Relaxed structures from a DFT study of the reaction O-AlMeCl* + H2O → O-AlMe(OH)* + HCl (co-reactant's ligand exchange; following O-H* + AlMe2Cl → O-AlMeCl* + CH4; the grafted Al is bonded to one O and one OH of the surface) on α-cristobalite SiO2(101) with 4.9 single silanols per nm²

They can include metastable forms, forms that only their symmetry keeps from distorting, and reference structures, such as a clean host or a free molecule. Many lattices were held, and may come from another functional. Learned potentials proposed many of the starting structures, and made any amorphous part.

A slab (1 Al, 1 C, 1 Cl, 20 H, 65 O and 32 Si atoms), relaxed in r2SCAN+rVV10 with the first 40 atoms held:
120
Lattice="12.8567 0 0 -2.0524 12.6918 0 0 0 25" pbc="T T F"
H 7.08 2.814 6
H 3.353 5.987 6
H -0.375 9.16 6
H 8.755 12.333 6
H 1.73 0.184 6.474
H 10.859 3.357 6.474
H 7.132 6.53 6.474
H 3.405 9.703 6.474
O 5.86 1.102 7.332
O 2.133 4.275 7.332
O 11.262 7.448 7.332
O 7.535 10.621 7.332
Si 6.589 2.542 7.355
Si 2.862 5.715 7.355
Si -0.866 8.888 7.355
Si 8.264 12.061 7.355
Si 2.254 0.295 7.843
O 9.267 0.518 7.774
Si 11.383 3.467 7.843
O 5.539 3.691 7.774
Si 7.656 6.64 7.843
O 1.812 6.864 7.774
Si 3.929 9.813 7.843
O 10.941 10.037 7.774
O 0 2.816 7.898
O 9.129 5.989 7.898
O 5.402 9.162 7.898
O 1.675 12.335 7.898
Si 5.232 0.017 8.345
O 2.383 1.84 8.29
Si 1.505 3.19 8.345
O 11.512 5.013 8.29
Si 10.634 6.363 8.345
O 7.785 8.186 8.29
Si 6.907 9.536 8.345
O 4.058 11.358 8.29
O 7.806 2.577 8.414
O 4.078 5.75 8.414
O 0.351 8.923 8.414
O 9.481 12.096 8.414
Si 1.646 8.064 8.845
Si 9.107 1.72 8.858
O 10.408 2.676 8.865
Si 5.377 4.89 8.852
O 6.677 5.852 8.867
O 2.959 9.011 8.87
Si 10.788 11.239 8.855
O -0.774 12.201 8.863
O 5.245 0.693 9.811
O 1.534 3.865 9.802
O 10.648 7.015 9.823
O 6.894 10.13 9.846
O 5.191 4.299 10.345
O 1.391 7.47 10.323
O 8.937 1.152 10.367
O 10.653 10.661 10.358
O 0.093 2.185 11.202
Si 0.865 3.608 11.239
O 9.2 5.364 11.246
O 1.84 11.667 11.216
Si 4.594 0.429 11.264
Si 10.004 6.771 11.278
Si 6.319 9.962 11.339
O 5.527 8.56 11.497
O 3.55 1.601 11.644
O -0.168 4.801 11.573
O 8.999 7.982 11.654
O 5.306 11.178 11.661
Si 1.927 7.661 11.834
Si 9.445 1.381 11.894
Si 5.675 4.486 11.879
Si -1.675 10.901 11.879
O 3.394 6.98 11.951
O 10.913 0.766 12.141
O 7.157 3.894 12.11
O -0.207 10.301 12.146
O 2.12 9.211 12.214
O -1.6 12.474 12.228
O 9.554 2.949 12.26
O 2.038 3.65 12.343
O 5.783 6.054 12.268
O 5.795 0.502 12.356
Si 12.467 1.149 12.361
Si 8.692 4.31 12.374
O 11.172 6.784 12.396
Si 4.889 7.384 12.392
O 7.551 10.051 12.381
Si 1.361 10.639 12.397
Si -0.373 5.903 12.745
Si 5.05 12.349 12.743
Si 3.32 2.757 12.767
O 4.633 3.708 12.838
O 0.911 6.889 12.832
Si 8.851 9.156 12.759
O 10.136 10.12 12.835
O 8.398 0.606 12.869
O -0.143 1.849 13.81
O 8.881 4.996 13.84
O 1.76 11.289 13.792
O 4.903 7.914 13.948
H 0.77 1.812 14.144
O 2.869 2.153 14.194
H 9.776 4.958 14.206
O -0.713 5.165 14.154
O 8.553 8.551 14.241
O 4.673 11.634 14.191
H -0.363 4.276 14.288
H 8.653 7.603 14.384
H 4.418 7.38 14.586
H 5.4 10.98 14.62
H 3.49 1.636 14.747
H 5.758 9.139 14.828
H 7.116 9.829 15.02
Al 2.975 11.43 15.026
O 6.171 9.947 15.204
H 2.991 8.965 15.682
Cl 4.843 0.659 16.005
C 3.097 9.911 16.226
H 4.021 9.867 16.809
H 2.268 9.947 16.942

A slab (1 Al, 1 C, 1 Cl, 20 H, 65 O and 32 Si atoms), relaxed in r2SCAN+rVV10 with the first 40 atoms held:
120
Lattice="12.8567 0 0 -2.0524 12.6918 0 0 0 25" pbc="T T F"
H 7.08 2.814 6
H 3.353 5.987 6
H -0.375 9.16 6
H 8.755 12.333 6
H 1.73 0.184 6.474
H 10.859 3.357 6.474
H 7.132 6.53 6.474
H 3.405 9.703 6.474
O 5.86 1.102 7.332
O 2.133 4.275 7.332
O 11.262 7.448 7.332
O 7.535 10.621 7.332
Si 6.589 2.542 7.355
Si 2.862 5.715 7.355
Si -0.866 8.888 7.355
Si 8.264 12.061 7.355
Si 2.254 0.294 7.843
O 9.266 0.518 7.774
Si 11.383 3.467 7.843
O 5.539 3.691 7.774
Si 7.656 6.64 7.843
O 1.812 6.864 7.774
Si 3.929 9.813 7.843
O 10.942 10.037 7.774
O 0 2.816 7.898
O 9.129 5.989 7.898
O 5.402 9.162 7.898
O 1.675 12.335 7.898
Si 5.232 0.017 8.345
O 2.383 1.84 8.29
Si 1.505 3.19 8.345
O 11.512 5.013 8.29
Si 10.634 6.363 8.345
O 7.785 8.186 8.29
Si 6.907 9.536 8.345
O 4.058 11.358 8.29
O 7.806 2.577 8.414
O 4.078 5.75 8.414
O 0.351 8.923 8.414
O 9.48 12.096 8.414
Si 1.646 8.065 8.845
Si 9.107 1.718 8.857
O 10.406 2.677 8.865
Si 5.377 4.89 8.853
O 6.676 5.853 8.868
O 2.959 9.011 8.87
Si 10.788 11.24 8.852
O -0.775 12.203 8.863
O 5.247 0.701 9.808
O 1.532 3.87 9.8
O 10.638 7.009 9.828
O 6.894 10.134 9.846
O 5.197 4.296 10.346
O 1.397 7.474 10.325
O 8.943 1.128 10.357
O 10.659 10.656 10.353
O 0.074 2.214 11.208
Si 0.86 3.629 11.238
O 1.842 11.685 11.217
Si 4.596 0.447 11.261
O 9.184 5.397 11.292
Si 9.999 6.795 11.293
Si 6.313 9.978 11.337
O 5.527 8.574 11.505
O 3.552 1.62 11.638
O -0.162 4.834 11.57
O 9.017 8.027 11.663
O 5.298 11.193 11.653
Si 1.94 7.675 11.833
Si 9.452 1.375 11.88
Si 5.682 4.489 11.88
Si -1.658 10.917 11.865
O 3.403 6.989 11.952
O 10.918 0.758 12.143
O 7.158 3.89 12.122
O -0.196 10.308 12.144
O 9.565 2.949 12.204
O 2.137 9.227 12.203
O -1.578 12.494 12.188
O 2.033 3.665 12.344
O 5.791 6.059 12.258
O 5.796 0.522 12.354
Si 12.47 1.155 12.355
Si 8.696 4.299 12.389
O 11.176 6.813 12.405
Si 4.899 7.388 12.394
O 7.543 10.08 12.383
Si 1.372 10.651 12.394
Si -0.367 5.932 12.744
Si 5.049 12.364 12.74
Si 3.318 2.773 12.764
O 4.629 3.724 12.841
O 0.918 6.915 12.837
Si 8.853 9.207 12.758
O 10.151 10.156 12.836
O 8.401 0.615 12.864
O -0.134 1.826 13.816
O 1.766 11.295 13.793
O 8.897 4.902 13.883
O 4.917 7.907 13.954
H 0.784 1.802 14.136
O 2.865 2.163 14.188
H 9.803 4.893 14.221
O -0.708 5.198 14.156
O 8.505 8.641 14.246
O 4.673 11.648 14.186
H -0.309 4.335 14.324
H 4.511 7.32 14.6
H 9.06 7.963 14.641
H 5.402 10.978 14.618
H 3.489 1.649 14.742
H 5.748 9.15 14.819
H 7.098 9.861 15
Al 2.983 11.449 15.024
O 6.153 9.964 15.193
H 3.062 8.99 15.702
Cl 4.841 0.679 16.002
C 3.107 9.943 16.24
H 4.008 9.94 16.86
H 2.249 9.956 16.921

A slab (1 Al, 1 C, 19 H, 65 O and 32 Si atoms), relaxed in r2SCAN+rVV10 with the first 40 atoms held:
118
Lattice="12.8567 0 0 -2.0524 12.6918 0 0 0 25" pbc="T T F"
H 7.08 2.814 6
H 3.353 5.987 6
H -0.375 9.16 6
H 8.755 12.333 6
H 1.73 0.184 6.474
H 10.859 3.357 6.474
H 7.132 6.53 6.474
H 3.405 9.703 6.474
O 5.86 1.102 7.332
O 2.133 4.275 7.332
O 11.262 7.448 7.332
O 7.535 10.621 7.332
Si 6.589 2.542 7.355
Si 2.862 5.715 7.355
Si -0.866 8.888 7.355
Si 8.264 12.061 7.355
Si 2.254 0.295 7.843
O 9.267 0.518 7.774
Si 11.383 3.467 7.843
O 5.539 3.691 7.774
Si 7.656 6.64 7.843
O 1.812 6.864 7.774
Si 3.929 9.813 7.843
O 10.941 10.037 7.774
O 0 2.816 7.898
O 9.129 5.989 7.898
O 5.402 9.162 7.898
O 1.675 12.335 7.898
Si 5.232 0.017 8.345
O 2.383 1.84 8.29
Si 1.505 3.19 8.345
O 11.512 5.013 8.29
Si 10.634 6.363 8.345
O 7.785 8.186 8.29
Si 6.907 9.536 8.345
O 4.058 11.358 8.29
O 7.806 2.577 8.414
O 4.078 5.75 8.414
O 0.351 8.923 8.414
O 9.481 12.096 8.414
Si 9.106 1.719 8.856
O 10.407 2.675 8.867
Si 5.379 4.895 8.856
O 6.682 5.849 8.864
Si 1.65 8.063 8.85
O 2.953 9.02 8.865
Si 10.783 11.237 8.857
O -0.776 12.197 8.864
O 5.217 0.672 9.82
O 1.518 3.836 9.82
O 10.65 7.006 9.824
O 6.94 10.191 9.818
O 1.453 7.454 10.332
O 8.921 1.149 10.365
O 5.193 4.35 10.366
O 10.604 10.654 10.354
O 0.041 2.193 11.243
O 9.183 5.349 11.239
O 5.447 8.527 11.195
Si 6.251 9.93 11.243
Si 4.516 0.463 11.258
Si 0.833 3.61 11.258
Si 9.968 6.769 11.26
O 1.673 11.747 11.256
O 3.553 1.702 11.613
O -0.189 4.826 11.566
O 8.945 7.98 11.581
O 5.221 11.138 11.568
Si 9.385 1.369 11.905
Si 5.639 4.575 11.909
Si 1.91 7.715 11.865
Si 11.066 10.876 11.896
O 3.385 7.112 12.139
O 10.853 0.779 12.192
O 7.108 3.965 12.177
O 2.039 9.287 12.166
O -0.328 10.273 12.187
O -1.693 12.449 12.244
O 9.461 2.931 12.292
O 5.769 6.144 12.293
O 5.726 0.472 12.35
Si 12.414 1.146 12.393
O 1.977 3.653 12.395
Si 8.66 4.329 12.394
O 11.119 6.798 12.397
Si 4.923 7.516 12.36
O 7.389 9.958 12.39
Si 1.229 10.672 12.409
Si -0.408 5.935 12.73
Si 8.722 9.097 12.737
Si 4.981 12.297 12.655
O 8.322 0.548 12.838
Si 3.304 2.805 12.79
O 0.857 6.94 12.822
O 9.985 10.1 12.827
O 4.576 3.812 12.851
O 8.916 5.027 13.846
O 5.152 8.287 13.791
O 1.607 11.267 13.831
O -0.17 1.82 13.85
O -0.753 5.197 14.142
O 8.364 8.367 14.149
O 4.558 11.487 14.076
H 0.75 1.784 14.163
O 2.949 2.127 14.203
H 9.831 4.993 14.164
H 6.045 8.201 14.158
H 4.91 10.579 14.151
H -0.343 4.34 14.31
H 8.725 7.485 14.298
H 3.628 1.557 14.668
Al 2.823 11.6 15.014
O 4.755 0.612 15.353
H 3.356 9.311 16.02
H 5.182 1.011 16.112
C 3.126 10.304 16.425
H 2.237 10.183 17.053
H 3.951 10.578 17.091

A slab (1 Al, 1 C, 19 H, 65 O and 32 Si atoms), relaxed in r2SCAN+rVV10 with the first 40 atoms held:
118
Lattice="12.8567 0 0 -2.0524 12.6918 0 0 0 25" pbc="T T F"
H 7.08 2.814 6
H 3.353 5.987 6
H -0.375 9.16 6
H 8.755 12.333 6
H 1.73 0.184 6.474
H 10.859 3.357 6.474
H 7.132 6.53 6.474
H 3.405 9.703 6.474
O 5.86 1.102 7.332
O 2.133 4.275 7.332
O 11.262 7.448 7.332
O 7.535 10.621 7.332
Si 6.589 2.542 7.355
Si 2.862 5.715 7.355
Si -0.866 8.888 7.355
Si 8.264 12.061 7.355
Si 2.254 0.294 7.843
O 9.266 0.518 7.774
Si 11.383 3.467 7.843
O 5.539 3.691 7.774
Si 7.656 6.64 7.843
O 1.812 6.864 7.774
Si 3.929 9.813 7.843
O 10.942 10.037 7.774
O 0 2.816 7.898
O 9.129 5.989 7.898
O 5.402 9.162 7.898
O 1.675 12.335 7.898
Si 5.232 0.017 8.345
O 2.383 1.84 8.29
Si 1.505 3.19 8.345
O 11.512 5.013 8.29
Si 10.634 6.363 8.345
O 7.785 8.186 8.29
Si 6.907 9.536 8.345
O 4.058 11.358 8.29
O 7.806 2.577 8.414
O 4.078 5.75 8.414
O 0.351 8.923 8.414
O 9.48 12.096 8.414
Si 9.107 1.718 8.856
O 10.407 2.675 8.867
Si 5.379 4.894 8.855
O 6.681 5.85 8.865
Si 1.651 8.064 8.85
O 2.954 9.021 8.866
Si 10.783 11.237 8.855
O -0.776 12.197 8.865
O 5.22 0.677 9.818
O 1.516 3.84 9.819
O 10.646 7.007 9.824
O 6.936 10.193 9.818
O 1.46 7.459 10.334
O 10.608 10.646 10.349
O 8.926 1.139 10.361
O 5.195 4.343 10.363
O 5.448 8.537 11.207
Si 6.251 9.94 11.247
Si 4.518 0.475 11.256
O 0.029 2.219 11.256
Si 0.832 3.629 11.261
O 9.172 5.372 11.258
Si 9.965 6.786 11.265
O 1.673 11.76 11.254
O 3.553 1.712 11.608
O -0.177 4.856 11.566
O 8.953 8.006 11.586
O 5.222 11.15 11.574
Si 9.394 1.372 11.898
Si 5.644 4.572 11.905
Si 1.92 7.729 11.864
Si 11.076 10.887 11.887
O 3.389 7.118 12.146
O 10.858 0.778 12.197
O 7.111 3.959 12.18
O 2.052 9.303 12.157
O -0.322 10.278 12.185
O -1.677 12.464 12.207
O 9.473 2.937 12.263
O 5.774 6.143 12.277
O 5.726 0.484 12.35
Si 12.419 1.151 12.392
O 1.981 3.668 12.393
Si 8.662 4.328 12.397
O 11.118 6.816 12.4
Si 4.931 7.514 12.365
O 7.391 9.977 12.392
Si 1.235 10.682 12.406
Si -0.403 5.963 12.731
Si 8.729 9.125 12.738
Si 4.984 12.315 12.655
O 8.326 0.564 12.836
Si 3.304 2.814 12.787
O 0.859 6.97 12.825
O 9.991 10.128 12.828
O 4.579 3.816 12.851
O 5.167 8.261 13.804
O 1.611 11.275 13.829
O -0.157 1.792 13.86
O 8.921 4.991 13.863
O -0.749 5.231 14.146
O 4.563 11.522 14.087
H 0.768 1.77 14.159
O 2.944 2.135 14.198
H 9.838 4.961 14.173
H 6.064 8.175 14.163
O 8.366 8.411 14.158
H 4.946 10.633 14.198
H -0.279 4.418 14.362
H 8.809 7.582 14.372
H 3.621 1.566 14.668
Al 2.821 11.615 15.015
O 4.733 0.624 15.365
H 3.413 9.337 16.009
H 5.17 1.029 16.115
C 3.133 10.314 16.42
H 2.233 10.151 17.021
H 3.928 10.608 17.114

A slab (1 Al, 1 C, 19 H, 65 O and 32 Si atoms), relaxed in r2SCAN+rVV10 with the first 40 atoms held:
118
Lattice="12.8567 0 0 -2.0524 12.6918 0 0 0 25" pbc="T T F"
H 7.08 2.814 6
H 3.353 5.987 6
H -0.375 9.16 6
H 8.755 12.333 6
H 1.73 0.184 6.474
H 10.859 3.357 6.474
H 7.132 6.53 6.474
H 3.405 9.703 6.474
O 5.86 1.102 7.332
O 2.133 4.275 7.332
O 11.262 7.448 7.332
O 7.535 10.621 7.332
Si 6.589 2.542 7.355
Si 2.862 5.715 7.355
Si -0.866 8.888 7.355
Si 8.264 12.061 7.355
Si 2.254 0.295 7.843
O 9.267 0.518 7.774
Si 11.383 3.467 7.843
O 5.539 3.691 7.774
Si 7.656 6.64 7.843
O 1.812 6.864 7.774
Si 3.929 9.813 7.843
O 10.941 10.037 7.774
O 0 2.816 7.898
O 9.129 5.989 7.898
O 5.402 9.162 7.898
O 1.675 12.335 7.898
Si 5.232 0.017 8.345
O 2.383 1.84 8.29
Si 1.505 3.19 8.345
O 11.512 5.013 8.29
Si 10.634 6.363 8.345
O 7.785 8.186 8.29
Si 6.907 9.536 8.345
O 4.058 11.358 8.29
O 7.806 2.577 8.414
O 4.078 5.75 8.414
O 0.351 8.923 8.414
O 9.481 12.096 8.414
Si 9.107 1.719 8.856
O 10.407 2.676 8.867
Si 5.379 4.894 8.855
O 6.682 5.85 8.864
Si 1.65 8.063 8.85
O 2.953 9.021 8.866
Si 10.783 11.237 8.856
O -0.776 12.197 8.864
O 5.219 0.675 9.818
O 1.517 3.837 9.82
O 10.65 7.007 9.823
O 6.936 10.188 9.819
O 1.456 7.456 10.333
O 8.924 1.146 10.363
O 5.193 4.346 10.364
O 10.604 10.652 10.352
O 0.041 2.198 11.249
O 9.182 5.354 11.241
O 5.449 8.527 11.206
Si 6.252 9.93 11.248
O 1.678 11.745 11.248
Si 4.517 0.464 11.256
Si 0.834 3.614 11.26
Si 9.968 6.773 11.26
O 3.549 1.698 11.613
O -0.185 4.832 11.569
O 8.947 7.985 11.581
O 5.223 11.139 11.576
Si 9.391 1.369 11.902
Si 5.643 4.568 11.907
Si 1.914 7.716 11.866
Si 11.07 10.877 11.892
O 3.387 7.109 12.141
O 10.857 0.777 12.193
O 7.113 3.958 12.173
O 2.046 9.288 12.168
O -0.324 10.272 12.18
O -1.686 12.45 12.236
O 5.726 0.475 12.349
O 9.47 2.933 12.282
O 5.771 6.137 12.289
Si 12.418 1.145 12.395
O 1.982 3.658 12.393
Si 8.663 4.327 12.392
O 11.119 6.803 12.397
Si 4.926 7.508 12.366
O 7.393 9.962 12.393
Si 1.233 10.673 12.404
Si -0.407 5.942 12.731
Si 8.727 9.102 12.737
Si 4.983 12.305 12.655
O 8.325 0.555 12.837
Si 3.304 2.804 12.79
O 0.858 6.947 12.824
O 9.991 10.103 12.827
O 4.582 3.802 12.851
O 8.919 5.017 13.848
O 5.156 8.265 13.802
O 1.606 11.275 13.825
O -0.163 1.809 13.855
O -0.756 5.209 14.144
O 4.56 11.511 14.086
H 0.758 1.778 14.163
O 2.942 2.128 14.202
H 9.836 4.983 14.163
H 6.049 8.176 14.168
O 8.371 8.374 14.151
H 4.935 10.617 14.191
H -0.323 4.367 14.332
H 8.751 7.502 14.311
H 3.618 1.56 14.674
Al 2.818 11.605 15.012
O 4.735 0.613 15.367
H 3.379 9.314 15.994
H 5.178 1.011 16.117
C 3.127 10.297 16.409
H 2.235 10.153 17.026
H 3.94 10.576 17.088
